Simulation summary

## amorphous phase of InGaZnO4 (3 K/ps quench), H atom (of a hydroxyl; nearest O at 0.982 and 1.82 Å; its O has Ga at 1.95 Å (which has 5 O), In at 2.12 Å (6 O)) at interstitial H (charge +1; as a hydroxyl; nearest metals Ga at 2.3 Å, Ga at 2.6 Å, In at 2.8 Å, Zn at 2.9 Å and In at 3.0 Å)
LAK on r²SCAN geometries results
remark: such values missed their lab check, which had only other elements; a learned potential made the glass; includes a lasting rearrangement of the glass
²H quadrupole coupling constant C_Q: 0.241 MHz
asymmetry parameter η of the electric field gradient tensor: 0.04

## a-InGaO (In:Ga = 1:5), H atom (neighbours Ga at 1.66 Å (which has 3 O), Ga at 1.78 Å (4 O); nearest O at 2.60 and 2.62 Å) at an O vacancy holding one H (charge +1; as H on metal; the missing O was bonded to 3 Ga; nearest metals Ga at 1.7 Å, Ga at 2.1 Å, Ga at 2.2 Å, Ga at 3.4 Å and Ga at 3.6 Å)
DFT (r2SCAN) results
remark: such values missed their lab check, which had only other elements; a learned potential made the glass; the structure isn't a minimum in HSE06
²H quadrupole coupling constant C_Q: 0.078 MHz
asymmetry parameter η of the electric field gradient tensor: 0.26

## a-InZnO (In:Zn = 2:1), H atom (neighbours Zn at 1.59 Å (which has 4 O), Zn at 2.25 Å (5 O); nearest O at 2.67 and 2.73 Å) at interstitial H (charge -1; as H on metal; nearest metals Zn at 1.6 Å, Zn at 2.2 Å, Zn at 2.7 Å, In at 2.8 Å and Zn at 3.0 Å)
HSE06 on r²SCAN geometries results
remark: such values missed their lab check, which had only other elements; a learned potential made the glass; usually not the lowest form at this charge; includes a lasting rearrangement of the glass
²H quadrupole coupling constant C_Q: 0.062 MHz
asymmetry parameter η of the electric field gradient tensor: 0.05

## a-InGaO (In:Ga = 3:1), H atom (neighbours In at 1.84 Å (which has 4 O), In at 1.93 Å (5 O); nearest O at 2.56 and 2.65 Å; H at 2.06 Å) at an O vacancy holding two H (charge 0; as two H on metals; the missing O was bonded to 4 In; nearest metals In at 2.2 Å, In at 2.2 Å, In at 2.2 Å, In at 2.4 Å and In at 3.7 Å)
LAK on r²SCAN geometries results
remark: such values missed their lab check, which had only other elements; a learned potential made the glass
²H quadrupole coupling constant C_Q: 0.069 MHz
asymmetry parameter η of the electric field gradient tensor: 0.14

## amorphous In-Ga-Zn oxide (In:Ga:Zn = 5:1:6), H atom (of a hydroxyl; nearest O at 0.967 and 2.63 Å; its O has Zn at 2.04 Å (which has 4 O), Ga at 2.15 Å (5 O), In at 2.31 Å (5 O)) at interstitial H (charge -1; as a hydroxyl; nearest metals Zn at 2.5 Å, Zn at 2.6 Å, Ga at 2.7 Å, In at 2.7 Å and In at 2.8 Å)
DFT (r2SCAN) results
remark: such values missed their lab check, which had only other elements; a learned potential made the glass; it may ionize in a larger cell; metals trap two of the electrons, and in HSE06 such forms are almost never as stable as charge +1; includes a lasting rearrangement of the glass
²H quadrupole coupling constant C_Q: 0.296 MHz
asymmetry parameter η of the electric field gradient tensor: 0.03

## a-InGaO (In:Ga = 2:1), H atom (of a hydroxyl; nearest O at 0.990 and 2.58 Å; its O has Ga at 2.09 Å (which has 6 O), In at 2.14 Å (4 O), In at 2.26 Å (6 O); H at 1.44 Å) at two interstitial H from a split H2 (charge 0; as one H on metal and a hydroxyl; the metals nearest to either H are In at 1.8 Å, Ga at 2.6 Å, In at 2.7 Å, In at 2.7 Å and In at 2.8 Å)
LAK on r²SCAN geometries results
remark: such values missed their lab check, which had only other elements; a learned potential made the glass
²H quadrupole coupling constant C_Q: 0.223 MHz
asymmetry parameter η of the electric field gradient tensor: 0.02

## amorphous In-Ga-Zn oxide (In:Ga:Zn = 1:4:1), H atom (of a hydroxyl; nearest O at 0.973 and 2.01 Å; its O has Ga at 1.87 Å (which has 4 O), In at 2.24 Å (6 O), Zn at 2.49 Å (4 O)) at interstitial H (charge +1; as a hydroxyl; nearest metals Ga at 2.3 Å, Ga at 2.6 Å, In at 2.7 Å, Zn at 3.0 Å and Ga at 3.2 Å)
LAK on r²SCAN geometries results
remark: such values missed their lab check, which had only other elements; a learned potential made the glass
²H quadrupole coupling constant C_Q: 0.270 MHz
asymmetry parameter η of the electric field gradient tensor: 0.08

## a-GaZnO (Ga:Zn = 2:1), H atom (of a hydroxyl; nearest O at 1.000 and 1.66 Å; its O has Ga at 1.90 Å (which has 4 O), Ga at 1.93 Å (4 O)) at interstitial H (charge +1; as a hydroxyl; nearest metals Ga at 2.4 Å, Zn at 2.5 Å, Ga at 2.5 Å, Ga at 2.6 Å and Zn at 3.3 Å)
HSE06 on r²SCAN geometries results
remark: such values missed their lab check, which had only other elements; a learned potential made the glass
²H quadrupole coupling constant C_Q: 0.193 MHz
asymmetry parameter η of the electric field gradient tensor: 0.10

## a-InGaZnO (In:Ga:Zn = 2:1:3), H atom (neighbours In at 1.86 Å (which has 5 O); nearest O at 2.40 and 2.54 Å) at interstitial H (charge -1; as H on metal; nearest metals In at 1.9 Å, In at 2.5 Å, In at 2.5 Å, Zn at 2.5 Å and Ga at 2.7 Å)
HSE06 on r²SCAN geometries results
remark: such values missed their lab check, which had only other elements; a learned potential made the glass; usually not the lowest form at this charge
²H quadrupole coupling constant C_Q: 0.035 MHz
asymmetry parameter η of the electric field gradient tensor: 0.30

## a-InGaZnO (In:Ga:Zn = 5:1:3), H atom (of a hydroxyl; nearest O at 0.975 and 2.03 Å; its O has Zn at 2.20 Å (which has 5 O), In at 2.25 Å (6 O), In at 2.32 Å (5 O), In at 2.46 Å (6 O)) at interstitial H (charge +1; as a hydroxyl; nearest metals Zn at 2.6 Å, In at 2.6 Å, In at 2.7 Å, In at 2.7 Å and In at 2.8 Å)
HSE06 on r²SCAN geometries results
remark: such values missed their lab check, which had only other elements; a learned potential made the glass
²H quadrupole coupling constant C_Q: 0.265 MHz
asymmetry parameter η of the electric field gradient tensor: 0.01

## a-GaZnO (Ga:Zn = 5:1), H atom (of a hydroxyl; nearest O at 0.974 and 2.02 Å; its O has Ga at 1.96 Å (which has 5 O), Ga at 1.97 Å (5 O)) at interstitial H (charge -1; as a hydroxyl; nearest metals Ga at 2.4 Å, Ga at 2.5 Å, Ga at 2.5 Å, Ga at 2.7 Å and Ga at 2.9 Å)
LAK on r²SCAN geometries results
remark: such values missed their lab check, which had only other elements; a learned potential made the glass; metals trap two of the electrons; includes a lasting rearrangement of the glass
²H quadrupole coupling constant C_Q: 0.262 MHz
asymmetry parameter η of the electric field gradient tensor: 0.04

## amorphous In2O3, H atom (neighbours In at 1.72 Å (which has 5 O); nearest O at 2.53 and 2.72 Å) at interstitial H (charge -1; as H on metal; nearest metals In at 1.7 Å, In at 3.1 Å, In at 3.1 Å, In at 3.2 Å and In at 3.5 Å)
LAK on r²SCAN geometries results
remark: such values missed their lab check, which had only other elements; a learned potential made the glass; usually not the lowest form at this charge; includes a lasting rearrangement of the glass
²H quadrupole coupling constant C_Q: 0.061 MHz
asymmetry parameter η of the electric field gradient tensor: 0.08

## a-InGaZnO (In:Ga:Zn = 2:1:1), H atom (of a hydroxyl; nearest O at 0.982 and 1.80 Å; its O has In at 2.08 Å (which has 6 O), In at 2.29 Å (6 O), In at 2.51 Å (7 O)) at interstitial H (charge +1; as a hydroxyl; nearest metals Zn at 2.5 Å, In at 2.5 Å, Ga at 2.7 Å, In at 2.7 Å and In at 2.9 Å)
DFT (r2SCAN) results
remark: such values missed their lab check, which had only other elements; a learned potential made the glass; includes a lasting rearrangement of the glass
²H quadrupole coupling constant C_Q: 0.238 MHz
asymmetry parameter η of the electric field gradient tensor: 0.08

## a-InGaZnO (In:Ga:Zn = 3:2:1), H atom (neighbours Ga at 1.57 Å (which has 3 O), Zn at 1.82 Å (4 O); nearest O at 2.29 and 2.56 Å) at interstitial H (charge -1; as H on metal; nearest metals Ga at 1.6 Å, Zn at 1.8 Å, Ga at 2.9 Å, Ga at 3.2 Å and In at 3.4 Å)
HSE06 on r²SCAN geometries results
remark: such values missed their lab check, which had only other elements; a learned potential made the glass; usually not the lowest form at this charge
²H quadrupole coupling constant C_Q: 0.079 MHz
asymmetry parameter η of the electric field gradient tensor: 0.32

## a-InGaZnO (In:Ga:Zn = 1:1:2), H atom (neighbours Ga at 1.63 Å (which has 3 O), Zn at 1.89 Å (3 O); nearest O at 2.64 and 2.74 Å) at an O vacancy holding one H (charge +1; as H on metal; the missing O was bonded to 1 In, 1 Ga and 2 Zn; nearest metals Ga at 1.8 Å, Zn at 2.2 Å, In at 2.5 Å, Zn at 2.9 Å and Ga at 3.2 Å)
DFT (r2SCAN) results
remark: such values missed their lab check, which had only other elements; a learned potential made the glass
²H quadrupole coupling constant C_Q: 0.068 MHz
asymmetry parameter η of the electric field gradient tensor: 0.29

## a-InZnO (In:Zn = 5:1), H atom (of a hydroxyl; nearest O at 0.969 and 2.55 Å; its O has Zn at 2.17 Å (which has 5 O), In at 2.19 Å (5 O), In at 2.34 Å (6 O)) at interstitial H (charge +1; as a hydroxyl; nearest metals Zn at 2.5 Å, In at 2.6 Å, In at 2.6 Å, In at 3.0 Å and Zn at 3.2 Å)
HSE06 on r²SCAN geometries results
remark: such values missed their lab check, which had only other elements; a learned potential made the glass
²H quadrupole coupling constant C_Q: 0.301 MHz
asymmetry parameter η of the electric field gradient tensor: 0.04